Computed values

PBEsol+DMFT run on Sc3RhGaAl2Sn2, (010) film, about 12 Å thick ({10-10} on the underlying hexagonal axes), with Mg for the outermost Sc finished: largest lasting moment of a d shell in the paramagnet = 0.040 μB, largest instantaneous moment of a d shell = 1.129 μB, mass enhancement of the quasiparticles = 1.014
PBEsol+DMFT run on tetragonal MnGaGe (#129), Fe(Mn) defect, on 1 of 8 sublattice sites finished: largest lasting moment of a d shell in the paramagnet = 2.486 μB, largest instantaneous moment of a d shell = 2.942 μB
PBEsol+DMFT run on rhombohedral MnGa₄ (#166), Ru(Mn) defect, on 1 of 6 sublattice sites finished: largest lasting moment of a d shell in the paramagnet = 0.792 μB, largest instantaneous moment of a d shell = 2.026 μB
PBEsol+DMFT run on hexagonal LuFe₄B (#191) finished: largest lasting moment of a d shell in the paramagnet = 1.476 μB, largest instantaneous moment of a d shell = 2.204 μB
PBEsol+DMFT run on cubic Hf₂FeIr (#225) finished: largest lasting moment of a d shell in the paramagnet = 1.011 μB, largest instantaneous moment of a d shell = 1.885 μB
PBEsol+DMFT run on orthorhombic CoNi₃Al₄ (#47) finished: largest lasting moment of a d shell in the paramagnet = 0.207 μB, largest instantaneous moment of a d shell = 1.333 μB